Calculated properties

Q: What does r²SCAN ΔSCF on r²SCAN+rVV10 geometries give for a W atom (bonded to 6 F, and to Ge of the surface) of intact adsorbed WF6 on clean (100) surface of germanium with p(2×2) ordering of buckled dimers (coverage 0.78 per nm²) (remark: not checked against measurements; partly dissociated, with a bond stretched by over 18%; less sure for a transition metal in a compound)?
A: The initial-state term of ΔEB(W 4f7/2) relative to W attached to 6 F in WF6 gas is -1.92 eV.